DFT results

With harmonic transition-state theory on RPBE//rev-vdW-DF2, we obtain for the surface reaction SiH2Cl2* → SiH2Cl* + Cl* on silicon-terminated CoSi2(111) precovered with 1.3 iPr-amd/nm² (1.49 nm² cell, iPr-amd: N,N'-diisopropylacetamidinate) a log10 of the reverse rate constant in s⁻¹ at 300 °C, per site at unit coverages of -2.2 and a base-10 logarithm of the reaction probability per incident gas molecule at 300 °C, if not blocked by the layer of -23.2.